## ZnPt2Ge2 [P-3m1], at 4 gigapascals
r2SCAN+D3(BJ) results
cell volume per atom: 16.1 Å³/atom

## Al4CoCu2 [P4/mmm]
r²SCAN results
cell volume per atom: 13.6 Å³/atom

## Pt5Cr [Pm], +2.4% axial strain in the [010] direction
PBEsol results
cell volume per atom: 14.8 Å³/atom

## B2AsBi [R3m]
HSE06 results
cell volume per atom: 16.8 Å³/atom